Computed values

Sc5Pt9Si7 (P-6, No. 174), geometry optimized at the r²SCAN level; r2SCAN + Boltzmann transport with a constant mean free path (remark: this method missed its lab check; so anisotropic that a polycrystal's value can lie far from the mean); single-band carrier concentration at 295 K from the absolute value of the mean RH: 0.553 ×10²² cm⁻³; Hall mobility at 295 K normalized to a 1 nm mean free path: 1.63 cm² V⁻¹ s⁻¹